[Meep, on r²SCAN with the gap of HSE06] K2Pb2Ti2O7 (P-3): efficiency of a flat lens's zone at 633 nm = 24.3 %
[Meep, on r²SCAN with the gap of HSE06] CaPbTi2O6 (Pmc2_1, #26): efficiency of a flat lens's zone at 633 nm = 54.3 %
[Meep, on r²SCAN with the gap of HSE06] Ti4SnO10 (P-1): efficiency of a flat lens's zone at 633 nm = 51.1 %
[Meep, on r²SCAN+rVV10 with the gap of HSE06] SnGeO3 (R-3): efficiency of a flat lens's zone at 633 nm = 34.5 %
[Meep, on r²SCAN with the gap of HSE06] Mg2ZnO3 (P-3m1, #164): efficiency of a flat lens's zone at 633 nm = 16.8 %
[Meep, on r²SCAN with the gap of HSE06] B1 zinc oxide: efficiency of a flat lens's zone at 633 nm = 32.4 %
[Meep, on r²SCAN with the gap of HSE06] SnS2 (Fdd2): efficiency of a flat lens's zone at 633 nm = 47.8 %
[Meep, on r²SCAN+rVV10 with the gap of HSE06] CuMg2AlSe4 (I-42m, #121): efficiency of a flat lens's zone at 633 nm = 49.1 %
[Meep, on r²SCAN with the gap of HSE06] MgHfN2 (R-3m, #166): efficiency of a flat lens's zone at 633 nm = 69.3 %